Formula  System  Functional  Remark  ΔE(upright or heaped − flat-lying) [eV]
cluster of 4 iron atoms on a silanized, (101)-oriented α-cristobalite SiO<sub>2</sub> substrate with 2.4 trimethylsilyloxy and 2.4 OH groups per square nanometre  unreacted with the surface  r2SCAN+rVV10  this method missed its lab check; may include a change of the surface itself; an atom lies within the surface; a lower flat form between the capping groups may have been missed; rests on an intact structure that is metastable against reacting with the surface; the flat form isn't level  -1.66